First-principles data

Task: estimate the DFT (r2SCAN) result for tantalum-doped rutile GeO₂ (P42/mnm), 2.08% Ge-site substitution, 7.5×10²⁰ cm⁻³ (neutral dopants in a periodic supercell, undoped r2SCAN lattice parameters, without SOC) (remark: not checked against measurements; dopant states pin the Fermi level, so the carrier count is an estimate).
Answer: mean energy of the lowest minority-spin Ta d level in the conduction band above the valence band edge 4.53 eV, lowest minority-spin conduction-band Ta d level, bottom relative to E_VBM 4.29 eV, top of the lowest Ta d level for minority spin inside the conduction band, VBM-referenced 4.72 eV, percent occupancy of the lowest minority-spin Ta d resonant level in the conduction band 0.0 % and percentage of the lowest minority-spin Ta d level in the conduction band residing on Ta 53 %